Q: What does r2SCAN give for ScNbGe (space group P4/nmm)?
A: The shear modulus G is 44 GPa and the modulus of elasticity in tension is 117 GPa.

Task: estimate the r2SCAN result for tetragonal LuCuHfS₄ (space group P4₁22).
Answer: shear modulus G 38 GPa and modulus of elasticity in tension 99 GPa

Task: estimate the r2SCAN result for Zr8TiTa3Pd32Al14 (space group Cmm2).
Answer: shear modulus G 65 GPa and modulus of elasticity in tension 173 GPa

Q: What does r2SCAN give for cubic Tb₄ReGa₁₂ (space group Im3̄m)?
A: The shear modulus G is 47 GPa and the modulus of elasticity in tension is 119 GPa.

Q: What does r²SCAN+U give for rhombohedral NiMnGe₂O₆ (space group R3̄)?
A: The shear modulus G is 85 GPa and the modulus of elasticity in tension is 223 GPa.

Task: estimate the r²SCAN+rVV10 result for monoclinic V₂Mo₂O₁₁ (space group C2).
Answer: shear modulus G 48 GPa and modulus of elasticity in tension 124 GPa

Task: estimate the r²SCAN+rVV10 result for orthorhombic Li₃B₂N₂ (space group Immm).
Answer: shear modulus G 73 GPa and modulus of elasticity in tension 183 GPa

Task: estimate the r²SCAN+U result for rhombohedral Ni₅Pt₃O₁₂ (space group R3c).
Answer: shear modulus G 88 GPa and modulus of elasticity in tension 232 GPa

Q: What does r²SCAN+rVV10 give for orthorhombic Sr₂LaAlO₅ (space group Ima2)?
A: The shear modulus G is 65 GPa and the modulus of elasticity in tension is 163 GPa.

Task: estimate the r2SCAN result for cubic Sc₇TiP₈ (space group Fm3̄m).
Answer: shear modulus G 74 GPa and modulus of elasticity in tension 180 GPa

Q: What does r2SCAN give for orthorhombic TmNb₃MoS₈ (space group Cmcm)?
A: The shear modulus G is 53 GPa and the modulus of elasticity in tension is 132 GPa.

Q: What does r²SCAN+rVV10 give for rhombohedral Y₇SbI₂₄ (space group R3)?
A: The shear modulus G is 7 GPa and the modulus of elasticity in tension is 19 GPa.

Q: What does r2SCAN give for ThAgZn (space group P63/mmc)?
A: The shear modulus G is 36 GPa and the modulus of elasticity in tension is 95 GPa.

Q: What does r²SCAN+U give for orthorhombic Hf₂TiO₆ (space group Pbcn)?
A: The shear modulus G is 77 GPa and the modulus of elasticity in tension is 201 GPa.

Task: estimate the r²SCAN+rVV10 result for rhombohedral potassium hexafluoroaurate (space group R3̄).
Answer: shear modulus G 15 GPa and modulus of elasticity in tension 38 GPa

Q: What does r²SCAN+rVV10 give for KBa6TiRu4O18 (space group P-3m1)?
A: The shear modulus G is 53 GPa and the modulus of elasticity in tension is 129 GPa.

Q: What does r²SCAN+U give for PbV2O7 (space group P21)?
A: The shear modulus G is 19 GPa and the modulus of elasticity in tension is 48 GPa.

Q: What does r2SCAN give for rhombohedral PdAg (space group R3̄m)?
A: The shear modulus G is 46 GPa and the modulus of elasticity in tension is 125 GPa.

Task: estimate the r2SCAN result for tetragonal Zr₅Ta₄C₅N₄ (space group I4/mmm).
Answer: shear modulus G 179 GPa and modulus of elasticity in tension 440 GPa

Task: estimate the r²SCAN+D4 result for monoclinic Nb₃Te₂Br₄ (space group C2/m).
Answer: shear modulus G 17 GPa and modulus of elasticity in tension 42 GPa

Task: estimate the r²SCAN+rVV10 result for Sr2NF (space group R-3m).
Answer: shear modulus G 40 GPa and modulus of elasticity in tension 100 GPa

Task: estimate the r2SCAN result for orthorhombic LaFeSi₂ (space group Cmcm).
Answer: shear modulus G 68 GPa and modulus of elasticity in tension 165 GPa

Q: What does r2SCAN give for Na2MgO2 (space group Immm)?
A: The shear modulus G is 32 GPa and the modulus of elasticity in tension is 81 GPa.

Task: estimate the r2SCAN result for cubic Zn₇CoSe₈ (space group F4̄3m).
Answer: shear modulus G 30 GPa and modulus of elasticity in tension 77 GPa

Q: What does r²SCAN+U+rVV10 give for hexagonal molybdenum trioxide (space group P6₃/m)?
A: The shear modulus G is 30 GPa and the modulus of elasticity in tension is 74 GPa.

Task: estimate the r2SCAN result for MnPtGe (space group P-62m).
Answer: shear modulus G 43 GPa and modulus of elasticity in tension 118 GPa

Q: What does r2SCAN give for cubic Zr₂CoSb₂ (space group F4̄3m)?
A: The shear modulus G is 56 GPa and the modulus of elasticity in tension is 145 GPa.

Q: What does r2SCAN give for orthorhombic MoNiPt (space group Pmmn)?
A: The shear modulus G is 114 GPa and the modulus of elasticity in tension is 300 GPa.

Q: What does r2SCAN give for tetragonal Ta₇Ru₁₆Al₉ (space group P4/mmm)?
A: The shear modulus G is 138 GPa and the modulus of elasticity in tension is 351 GPa.

Q: What does r2SCAN give for WP12O24 (space group P-1)?
A: The shear modulus G is 37 GPa and the modulus of elasticity in tension is 83 GPa.

Task: estimate the r2SCAN result for hexagonal LiY₈Cu₃P₄O₈ (space group P6₃mc).
Answer: shear modulus G 66 GPa and modulus of elasticity in tension 169 GPa

Task: estimate the r²SCAN+rVV10 result for orthorhombic SbAs₃O₆ (space group P2₁2₁2₁).
Answer: shear modulus G 22 GPa and modulus of elasticity in tension 52 GPa